transition-state theory on rev-vdW-DF2//r²SCAN+rVV10 gives the reaction [C2H2N3]* + Mo(CO)6 → [C2H2N3]Mo(CO)5* + CO at a full inhibitor layer of 1,2,4-triazole (bound by triazole + OH* → C2H2N3* + H2O; 3.4 per nm²), less one molecule per cell, on amorphous SiO2 with 4.1 OH per nm² (1.45 nm² cell, gas at 10 Pa) (remark: not checked against measurements; from a constrained structure, not a true saddle; one patch of a glass that a learned potential made; the slab has a lower form; with estimated vibrations) an Arrhenius activation energy for reaction from the adsorbed state (250 °C) of 1.31 eV, a log10 of the rate constant from the adsorbed state in s⁻¹ at 250 °C of -0.5, a log10 of the rate constant of the reverse reaction in s⁻¹ at 250 °C of 4.4 and a log10 of the reaction probability per impingement at T = 250 °C of -12.6.